Calculated properties

Within DFT (r2SCAN), migration of the He interstitial in zinc blende Si0.5Ge0.5 (an ordered alloy, path: the lowest for long-range travel, charge 0) (remark: not checked against measurements) is found to have a diffusion barrier of 0.72 eV.
Os on Si's site paired with one Si vacancy in OsSi (space group Pm-3m, cubic) was studied in DFT (PBEsol) (remark: the same calculation in r2SCAN missed its lab check on diffusion in compounds; uses lower magnetic states in which it wasn't relaxed), where its diffusion barrier equals 1.68 eV and its activation enthalpy of diffusion, ΔHf + ΔHm, at stoichiometry and 300 °C equals 6.54 eV.
Within DFT (PBEsol), the silicon adatom on the silicon-terminated (021) face of C49-phase HfSi2 (surface atoms displaced to the lowest-energy structure found in the as-cut cell) (remark: the same calculation in r2SCAN missed its lab check on pure metals' adatoms; a lower path may exist; may include the magnetism of the slab's underside; uses lower magnetic states in which it wasn't relaxed) is found to have a diffusion barrier Em perpendicular to [100] of 0.94 eV and a ΔEf + ΔEm for diffusive transport perpendicular to [100], stoichiometric crystal at 300 °C of 1.29 eV.
Al migration by the vacancy mechanism in Rh (space group Fm-3m) (on Rh's site, paired with a vacancy of Rh) was studied in optB86b-vdW on r2SCAN geometries (remark: not checked against measurements), where its migration energy for three-dimensional diffusion equals 1.66 eV, its maximum saddle-point energy of the dopant-moving jumps, with the lowest dopant–vacancy pair as zero equals 0.71 eV and its Eb(solute–vacancy), with Eb > 0 for attraction equals 0.06 eV.
Al migration by the interstitial mechanism in C (space group Fd-3m) (path: the lowest for long-range travel, charge +3) was studied in DFT (PBEsol), where its diffusion barrier equals 1.80 eV.
the Si adatom on Ni/Si-terminated fluorite NiSi2(110) (ideal bulk-truncated surface) was studied in DFT (r2SCAN) (remark: this method missed its lab check on pure metals' adatoms; this ideal face wouldn't be stable in equilibrium), where its migration barrier along [-110] equals 0.81 eV, its ΔE_mig (∥ [-110], relative to lowest metastable state on path) equals 0.12 eV and its diffusion barrier Em perpendicular to [-110] equals 0.86 eV.
Co diffusion via vacancies in W (space group Pm-3n, cubic) (occupying the W lattice site, associated with a missing W atom) was studied in DFT (r2SCAN) (remark: not checked against measurements), where its migration energy along [001] equals 3.03 eV, its upper bound on the migration barrier for three-dimensional diffusion equals 3.06 eV, its maximum saddle-point energy of the dopant-moving jumps, with the lowest dopant–vacancy pair as zero equals 2.36 eV and its Eb(solute–vacancy), with Eb > 0 for attraction equals 0.14 eV.
Within optB86b-vdW on r2SCAN geometries, Hf diffusion via vacancies in NiAl (space group Pm-3m, cubic) (occupying the Al lattice site, associated with a missing Al atom) (remark: not checked against measurements; an upper bound; activation energies built on it missed their lab check) is found to have a migration energy for three-dimensional diffusion of 1.95 eV and a maximum saddle-point energy of the dopant-moving jumps, with the lowest dopant–vacancy pair as zero of 1.32 eV.